Computed values

With rev-vdW-DF2, we obtain for CCH₂CHC* → CCHCHC* + H* on Ir(211) a dTS(C-H), breaking bond of 1.52 Å, a ν‡ (magnitude of the imaginary frequency, fixed slab) of 940 cm⁻¹, a q_Bader(ads) at the TS of -0.67 e and a ZPE correction to Ea,fwd of -0.16 eV.

Calculations on the reaction Ru(cymene)(chd)* + O* → Ru(cyclo[CH2CHCHCHCHCH])(cymene)* + OH* on Ru(10-15) (chd: 1,3-cyclohexadiene, cymene: p-cymene) with rev-vdW-DF2 (remark: the barrier may be far too high, as the path may not begin at the reactant's lowest pose) yield a dTS(C-H), breaking bond of 1.42 Å, a dTS(H-O), forming bond of 1.36 Å, a ν‡ (magnitude of the imaginary frequency, fixed slab) of 1434 cm⁻¹, a q_Bader(ads) at the TS of -1.35 e and a ZPE correction to Ea,fwd of -0.16 eV.

Calculations on cyclo[CH₂CH₂CH₂CH₂CH₂CH₂]_ads → cyclo[CH₂CH₂CH₂CH₂CH₂CH]_ads + H_ads at the molybdenum (111) surface with rev-vdW-DF2 yield a dTS(C-H), breaking bond of 1.60 Å, a ν‡ (magnitude of the imaginary frequency, fixed slab) of 750 cm⁻¹, a q_Bader(ads) at the TS of -0.38 e and a ZPE correction to Ea,fwd of -0.19 eV.

With rev-vdW-DF2, we obtain for the surface reaction CHC(CF₃)O(ads) + O(ads) → CC(CF₃)O(ads) + OH(ads) on Rh(111) a dTS(C-H), breaking bond of 1.43 Å, a dTS(H-O), forming bond of 1.29 Å, a ν‡ (magnitude of the imaginary frequency, fixed slab) of 1706 cm⁻¹, a q_Bader(ads) at the TS of -1.29 e and a ZPE correction to Ea,fwd of -0.15 eV.